Simulation summary

With PBE, we obtain for Ti3PtSi4 (Pm) (+0.75% biaxial strain in the (010) plane) a lattice parameter a of 4.993 angstrom, a cell parameter along the b axis of 3.708 angstrom, a c-axis lattice parameter of 6.506 angstrom, a mass per unit volume of 6.219 g/cm^3, an average nearest-neighbor distance ⟨dNN⟩ of 2.485 angstrom and a min. Pt–1NN distance of 2.460 angstrom.

With rVV10, we obtain for CdSiSeTe2 (R3m) (-3.6% biaxial strain in the (0001) plane) a lattice parameter a of 3.758 angstrom, a c-axis lattice parameter of 31.89 angstrom, a mass per unit volume of 6.064 g/cm^3, an average nearest-neighbor distance ⟨dNN⟩ of 2.788 angstrom, a min. Se–1NN distance of 2.703 angstrom and a longest Se bond length in the first coordination shell of 2.910 angstrom.

Calculations on C₅GeSi₆ (Cm) (+1.6% uniaxial strain along [001]) with PBEsol yield a lattice parameter a of 14.10 angstrom, a cell parameter along the b axis of 3.115 angstrom, a c-axis lattice parameter of 6.594 angstrom, a mass per unit volume of 3.552 g/cm^3, an average nearest-neighbor distance ⟨dNN⟩ of 1.929 angstrom and a min. C–1NN distance of 1.885 angstrom.

With PBE, we obtain for ordered Hf₀.₅Ti₀.₅O₂ (Pc) (-0.5% uniaxial strain along [100]) a lattice parameter a of 4.952 angstrom, a cell parameter along the b axis of 4.993 angstrom, a c-axis lattice parameter of 5.373 angstrom, a mass per unit volume of 7.306 g/cm^3, an average nearest-neighbor distance ⟨dNN⟩ of 1.922 angstrom and a min. O–1NN distance of 1.843 angstrom. When unstrained Hf0.5Ti0.5O2 (Pbcn) is measured, the density is 7.21 g/cm³.

Calculations on GeSi₄Sn (Imm2) (-2.25% biaxial strain in the (001) plane) with PBEsol yield a lattice parameter a of 3.902 angstrom, a cell parameter along the b axis of 3.908 angstrom, a c-axis lattice parameter of 17.29 angstrom, a mass per unit volume of 3.825 g/cm^3, an average nearest-neighbor distance ⟨dNN⟩ of 2.398 angstrom and a min. Sn–1NN distance of 2.529 angstrom.

Calculations on CNbSnV (Pmm2) (at 10 GPa) with PBE yield a lattice parameter a of 2.923 angstrom, a cell parameter along the b axis of 3.006 angstrom, a c-axis lattice parameter of 7.385 angstrom, a mass per unit volume of 7.027 g/cm^3, an average nearest-neighbor distance ⟨dNN⟩ of 2.149 angstrom and a mean Nb-site bond distance (CN = 8) of 2.857 angstrom.

Calculations on TaNbO5 (Pmn21) (+0.75% biaxial strain in the (010) plane) with PBEsol yield a lattice parameter a of 3.863 angstrom, a cell parameter along the b axis of 3.886 angstrom, a c-axis lattice parameter of 13.05 angstrom, a mass per unit volume of 5.999 g/cm^3, an average nearest-neighbor distance ⟨dNN⟩ of 1.896 angstrom and a min. Nb–1NN distance of 1.811 angstrom.

Calculations on ordered Ga₀.₁₂₅Al₀.₈₇₅N (P3m1) (-0.75% biaxial strain in the (0001) plane) with PBE yield a lattice parameter a of 3.116 angstrom, a c-axis lattice parameter of 20.27 angstrom, a mass per unit volume of 3.611 g/cm^3, an average nearest-neighbor distance ⟨dNN⟩ of 1.900 angstrom, a min. Al–1NN distance of 1.895 angstrom and a longest Al bond length in the first coordination shell of 1.911 angstrom.

Calculations on Cd₄Mg₂S₇Zn (R3̄m) (-2% biaxial strain in the (0001) plane) with PBE yield a lattice parameter a of 3.715 angstrom, a c-axis lattice parameter of 66.26 angstrom, a mass per unit volume of 4.958 g/cm^3, an average nearest-neighbor distance ⟨dNN⟩ of 2.642 angstrom, a min. Cd–1NN distance of 2.702 angstrom and a longest Cd bond length in the first coordination shell of 2.723 angstrom.

With PBEsol, we obtain for L12 Fe₃Ni (Pm3̄m) (-2.4% biaxial strain in the (111) plane) a lattice parameter a of 3.438 angstrom, a mass per unit volume of 9.253 g/cm^3, an average nearest-neighbor distance ⟨dNN⟩ of 2.404 angstrom, a min. Fe–1NN distance of 2.404 angstrom, a longest Fe bond length in the first coordination shell of 2.457 angstrom and a (111) out-of-plane strain of 0.838 %.

With PBE, we obtain for Ag2TaNbO6 (R3) (-1% biaxial strain in the (0001) plane) a lattice parameter a of 5.514 angstrom, a c-axis lattice parameter of 14.12 angstrom, a mass per unit volume of 7.848 g/cm^3, an average nearest-neighbor distance ⟨dNN⟩ of 2.027 angstrom, a min. Nb–1NN distance of 1.927 angstrom and a longest Nb bond length in the first coordination shell of 2.098 angstrom.

Calculations on AsNbSe₈Tl₆ (P4̄3m) with PBE yield a lattice parameter a of 8.031 angstrom, a mass per unit volume of 6.495 g/cm^3, an average nearest-neighbor distance ⟨dNN⟩ of 2.728 angstrom, a min. Se–1NN distance of 2.373 angstrom and a longest Se bond length in the first coordination shell of 2.420 angstrom.

With PBE, we obtain for CdMg₂O₄Zn (P4/mmm) (+1% uniaxial strain along [110]) a lattice parameter a of 4.475 angstrom, a c-axis lattice parameter of 4.437 angstrom, a mass per unit volume of 5.428 g/cm^3, an average nearest-neighbor distance ⟨dNN⟩ of 2.219 angstrom, a min. Zn–1NN distance of 2.219 angstrom and a longest Zn bond length in the first coordination shell of 2.237 angstrom.

Calculations on ordered PbS₀.₈Se₀.₂ (C2/m) (+1.5% biaxial strain in the (001) plane) with r²SCAN yield a lattice parameter a of 14.31 angstrom, a cell parameter along the b axis of 4.317 angstrom, a c-axis lattice parameter of 10.31 angstrom, a mass per unit volume of 7.445 g/cm^3, an average nearest-neighbor distance ⟨dNN⟩ of 2.993 angstrom and a min. S–1NN distance of 2.976 angstrom.

With PBEsol, we obtain for Cr₃Hf₃N₈Nb₂ (Pm) (+1.5% biaxial strain in the (100) plane) a lattice parameter a of 5.383 angstrom, a cell parameter along the b axis of 3.138 angstrom, a c-axis lattice parameter of 9.949 angstrom, a mass per unit volume of 9.948 g/cm^3, an average nearest-neighbor distance ⟨dNN⟩ of 2.117 angstrom and a min. Cr–1NN distance of 2.051 angstrom.

Calculations on Sn4Si4C5Ge3 (P3m1) (at 6 GPa) with rev-vdW-DF2 yield a lattice parameter a of 3.379 angstrom, a c-axis lattice parameter of 26.27 angstrom, a mass per unit volume of 5.530 g/cm^3, an average nearest-neighbor distance ⟨dNN⟩ of 2.075 angstrom, a min. Ge–1NN distance of 2.255 angstrom and a longest Ge bond length in the first coordination shell of 2.685 angstrom.